Ba$_2$PdAu in P2$_1$/m by r²SCAN => field gradient Vzz (Pd) 5.13 ×10²¹ V/m², field gradient's asymmetry (Pd) 0.25, quadrupole coupling size (Pd) 81.8 MHz, highest NQR line (Pd) 24.3 MHz